Task: estimate the PBEsol result for Ga2Al2NP3 (space group R3m).
Answer: cell volume per atom 17.6 Å³ per atom

Task: estimate the PBEsol result for the (10-10) surface of Y3AuAl3Ge2 (space group P-62m) (6.0 Å film).
Answer: mean density of states in a window of roughly ±0.2 eV centred on E<sub>F</sub> 0.277 states/eV per atom

Q: What does r2SCAN give for Sc<sub>3</sub>InCr<sub>2</sub>O<sub>12</sub> (space group No. 38)?
A: The median optical transition energy is 5.772 eV and the mixing enthalpy with respect to I-42m In<sub>2</sub>CrO<sub>6</sub> and I-42m Sc<sub>2</sub>CrO<sub>6</sub> is 8.421 meV per atom.

Q: What does r2SCAN give for a neutral Pt-on-Pd antisite in PtPdSi (space group P4/nmm) (24-atom cell)?
A: The mean density of states in a window of roughly ±0.4 eV centred on E<sub>F</sub> is 0.199 states/eV per atom.

Q: What does r2SCAN give for TlCO2H (space group Pnna)?
A: The cell volume per atom is 15.6 Å³ per atom.

Task: estimate the r2SCAN+SOC result for a La<sub>Ca</sub> center in CaPd<sub>3</sub>Au<sub>2</sub> (space group No. 191) (1 in 6) (remark: doubtful: it includes the strain energy of another functional's geometry).
Answer: substitution energy -1.21 eV

Task: estimate the r2SCAN result for Sc<sub>3</sub>AgRh<sub>2</sub>Ge<sub>3</sub> (space group No. 38).
Answer: cell volume per atom 17.0 Å³ per atom

Task: estimate the PBEsol result for a Rb<sub>2</sub>HOCl(010) slab (space group No. 11) (8.8 Å film).
Answer: ionisation energy 4.79 eV

Task: estimate the PBEsol result for a Ce<sub>Ba</sub> center in Ba<sub>2</sub>LaTaO<sub>6</sub> (space group No. 148) (12.5% Ce) (remark: doubtful: the moment doesn't fit the electron count, so bands are partly filled on this k-mesh).
Answer: total magnetic moment per cell 1.896 μ_B and maximum spin magnetic moment on a single atom 1.072 μ_B

Q: What does r2SCAN give for a neutral Pd<sub>Mo</sub> center in MoPt<sub>6</sub>Pd (space group No. 123) (32-atom cell, from the pure elements) (remark: doubtful)?
A: The ΔE<sub>f</sub> is 0.93 eV.

Q: What does PBEsol give for a Ga<sub>Ge</sub> center (site 1 of 3) in MgLa<sub>2</sub>Ir<sub>3</sub>Ge<sub>4</sub> (space group No. 21) (1 in 12)?
A: The mean density of states in a window of roughly ±0.4 eV centred on E<sub>F</sub> is 0.595 states/eV per atom.

Q: What does PBEsol give for a Nb<sub>5</sub>W<sub>2</sub>(100) slab (space group No. 139) (8.0 Å film)?
A: The mean density of states in a window of roughly ±0.2 eV centred on E<sub>F</sub> is 1.012 states/eV per atom.